Formula & Symmetry & System & Functional & net unpaired spin inside the atomic Voronoi polyhedron [electrons] \\
\hline
diamond cubic Si & Fd-3m & In_Si-Fe_i pair, charge +1, spin 2, about Cs symmetry, nucleus: In with 4 Si at 2.50 to 2.65 Å and 1 Fe at 2.77 Å, part of the defect, 2.77 Å from the atom with the most spin & r²SCAN on HSE06 geometries & 0.085 \\